a-InGaZnO (In:Ga:Zn = 3:2:1), In atom (bonded to 6 O; 3.49 Å from the defect) at interstitial H (charge -1; as H on metal; nearest metals In at 1.9 Å, In at 2.0 Å, Ga at 2.8 Å, Ga at 3.0 Å and In at 3.5 Å) by HSE06 on r2SCAN geometries (remark: such values missed their lab check, which had only other elements; a learned potential made the glass; the structure isn't a minimum in HSE06; usually not the lowest form at this charge) => C_Q(¹¹⁵In) 144 MHz